compound; symmetry; case; functional; magnetic moment per atom [μB per atom]
BaLaFe2O6; Fm-3m, #225; uniaxial strain ε = -3% along [111]; WC; 0.66
Fe2CoCu; Pmmm, #47; -; GGA-PBEsol; 1.57